DFT (r2SCAN) gives tetragonal VMn$_4$Ni$_{15}$ (P4/mmm) a V magnetic moment of -0.19 Bohr magnetons. r2SCAN+U+rVV10 gives AgVI3 (R-3) a V magnetic moment of 2.70 Bohr magnetons. DFT (r2SCAN) gives tetragonal VCo$_6$Si (P4/mmm) a V magnetic moment of -1.33 Bohr magnetons and a Si magnetic moment of -0.04 Bohr magnetons. r2SCAN+rVV10 gives Ag3ReBr2Cl6 (C2/m) a Re magnetic moment of 1.47 Bohr magnetons and a Br magnetic moment of -0.06 Bohr magnetons. r2SCAN+rVV10 gives monoclinic Rb$_2$Ce$_2$PaSe$_6$ (C2/m) a Ce magnetic moment of 1.01 Bohr magnetons and a Pa magnetic moment of -0.97 Bohr magnetons. DFT (r2SCAN) predicts that monoclinic Ac$_2$MnN$_4$ (P2$_1$/m) has a Mn magnetic moment of 0.81 Bohr magnetons. DFT (r2SCAN) predicts that La₆AuN (R-3, rhombohedral) has a La magnetic moment of 0.08 Bohr magnetons. DFT (r2SCAN) predicts that tetragonal Co$_8$Sn (I4/mmm) has a Sn magnetic moment of -0.03 Bohr magnetons.